Computed values

When ZnC2H6 (P2_1/c) is calculated with r²SCAN+rVV10, the average net Bader charge per Zn atom is 0.83 e, the average net Bader charge per C atom is -0.42 e and the average net Bader charge per H atom is 0.00 e.